Calculated properties

Within PET-MAD-S 1.6 (machine-learned potential), As4 Ga3 In2 N1 (#160) is found to have a volume of 22.3 Å³ per atom. Within HSE06, Ti2MoAu (P4/mmm) is found to have a volume of 16.2 Å³ per atom. Cl4 Rb1 S1 Ta1 (#5) was studied in PBEsol, where its volume equals 27.6 Å³ per atom. RbAg5 (P6/mmm) was studied in r2SCAN, where its volume equals 22.5 Å³ per atom. Mg$_{2}$Ni$_{3}$Si Laves phase was studied in PET-OMat-S (machine-learned potential), where its volume equals 13.2 Å³ per atom. W$_{3}$Mo$_{5}$ intermetallic (#115) was studied in r2SCAN+SOC, where its volume equals 15.7 Å³ per atom. NiRhSi$_{4}$ (nickel rhodium silicide) (#123) was studied in PBEsol, where its volume equals 13.9 Å³ per atom. Within PBEsol, LiAgIn2Te4 (I-4) is found to have a volume of 32.7 Å³ per atom. Within SCAN+rVV10, AlBNP (Pmc21) (-1.5% biaxial strain in the (100) plane) is found to have a volume of 11.2 Å³ per atom. Se4 Te1 Ti1 (#12) was studied in optB88-vdW, where its volume equals 25.9 Å³ per atom. Within r2SCAN, Cd2Sn3O8 (C2/m) (at 1.5 GPa) is found to have a volume of 13.4 Å³ per atom. Within PET-OMat-S+D3(BJ) (machine-learned potential), Cs3RbBr8 (Cm) is found to have a volume of 45.0 Å³ per atom. InSbO4 (C2/m) was studied in SevenNet-l3i5 (machine-learned potential), where its volume equals 14.7 Å³ per atom. Ir6Cu3MgZn2 (Cmm2) was studied in SOGGA, where its volume equals 13.5 Å³ per atom. Within r2SCAN+SOC, HfAuCuZn intermetallic (#216) is found to have a volume of 15.9 Å³ per atom. Within LDA, CaMgZnAl intermetallic (#216) is found to have a volume of 19.7 Å³ per atom.